Computed values

[harmonic transition-state theory on RPBE//rev-vdW-DF2] surface reaction SiH4(ads) + F(ads) → SiH3(ads) + HF(ads) on Rh(111) bearing 11.9 preadsorbed F per nm², supercell area of 1.01 nm² (remark: an adsorbed state may be short-lived; a lower path, on which other bonds change too, may exist): log10 of the reverse rate constant in s⁻¹ at 300 °C, per site at unit coverages = -11.8
[PBEsol ΔSCF on r²SCAN+rVV10 geometries] (10-10)-oriented AlN whose outermost Al atoms each carry one OH and whose outermost N atoms each carry one H, surface O atom (bonded to H and Al, and to Hf of the adsorbate; donating an H bond to O; 0.1 Å above the adsorbate-free surface's top heavy atom) beside intact adsorbed Hf(NMe2)4, coverage 1.08 × 10¹⁴ cm⁻² (remark: its lab check passed, but had no case like this; the surface is metastable, as it has a lower form; at best metastable, as a reacted form is lower): O 1s binding energy (referenced to the vacuum level of the adsorbate-free surface, calibrated to one measured line) = 536.21 eV
[r²SCAN+rVV10//rev-vdW-DF2] the reaction Al(iPr-amd)Cl* → Al(iPr-amd)* + Cl* on Al-terminated Ni2Al3(10-11), iPr-amd: N,N'-diisopropylacetamidinate (remark: this method puts whole depositions too far uphill): reaction energy E_rxn, non-interacting separate adsorbates = 0.33 eV
[r²SCAN on r²SCAN+rVV10 geometries] hydroxylated monoclinic HfO2(-111) surface (2.3 terminal OH/nm², 2.3 bridging OH/nm²), C atom (bonded to O and S, and to O of the surface) of intact adsorbed COS, coverage 0.76 × 10¹⁴ cm⁻² (remark: at best metastable, as a reacted form is lower; less sure, as electrons probably drifted into a level that the hole pulls down): final-state Bader charge of C, including the core-hole charge = 0.17 e, extra electrons in the adsorbate's Bader volumes with the core hole relative to the ground state (overestimate of charge transfer) = 0.76